First-principles data

Calculations on Ca on Ga's site next to a vacancy of N in wurtzite GaN (P63mc) (charge +1, spin 1/2, about Cs symmetry, nucleus: Ga with 3 N at 1.88 to 1.90 Å, with the most spin, mean of 2 alike) with PBEsol on HSE06 geometries yield a ⁶⁹Ga quadrupole coupling constant of 74.2 MHz and a net spin within the atom's Voronoi cell of 0.167 electrons.